Calculated properties

Calculations on the barium scandium plutonium oxide Ba$_{2}$ScPuO$_{6}$ (Fm-3m) with r2SCAN yield an elastic shear modulus of 71.9 GPa, an E of 184 GPa, a Poisson ratio (ν) of 0.28, a volumetric mass density of 7.21 g/cm³, a bulk modulus of 139 GPa and an elastic anisotropy index Aᵁ of 0.04. With r2SCAN, we obtain for the tantalum germanide TaGe (Immm) an elastic shear modulus of 84.1 GPa, an E of 217 GPa, a Poisson ratio (ν) of 0.29, a volumetric mass density of 12.1 g/cm³, a bulk modulus of 163 GPa and an elastic anisotropy index Aᵁ of 0.53. With r2SCAN+rVV10, we obtain for C4H14CdCl2N2O5S (P21) an elastic shear modulus of 11.3 GPa, an E of 29.9 GPa, a Poisson ratio (ν) of 0.32, a volumetric mass density of 2.26 g/cm³, a bulk modulus of 26.9 GPa and an elastic anisotropy index Aᵁ of 0.77. With r2SCAN, we obtain for Pd$_{2}$Cu intermetallic (I4/mmm) an elastic shear modulus of 54.5 GPa, an E of 148 GPa, a Poisson ratio (ν) of 0.36, a volumetric mass density of 11.1 g/cm³, a bulk modulus of 178 GPa and an elastic anisotropy index Aᵁ of 1.8. With r2SCAN, we obtain for AgAsTeO$_{6}$ (P-31c) an elastic shear modulus of 32.9 GPa, an E of 88.1 GPa, a Poisson ratio (ν) of 0.34, a volumetric mass density of 5.82 g/cm³, a bulk modulus of 69.6 GPa and an elastic anisotropy index Aᵁ of 4.9. Calculations on C$_{26}$H$_{32}$Cd$_{2}$N$_{6}$O$_{12}$ (P-1) with r2SCAN+rVV10 yield an elastic shear modulus of 8.4 GPa, an E of 21.7 GPa, a Poisson ratio (ν) of 0.30, a volumetric mass density of 1.97 g/cm³, a bulk modulus of 15.7 GPa and an elastic anisotropy index Aᵁ of 4.2. Calculations on CrMo2S4 (C2/c) with r2SCAN yield an elastic shear modulus of 57.4 GPa, an E of 143 GPa, a Poisson ratio (ν) of 0.25, a volumetric mass density of 5.31 g/cm³, a bulk modulus of 92.6 GPa and an elastic anisotropy index Aᵁ of 0.75. Calculations on Ca$_{3}$Pt$_{3}$Ga intermetallic (Cmcm) with r2SCAN yield an elastic shear modulus of 30.5 GPa, an E of 80.9 GPa, a Poisson ratio (ν) of 0.33, a volumetric mass density of 8.40 g/cm³, a bulk modulus of 77.0 GPa and an elastic anisotropy index Aᵁ of 0.20.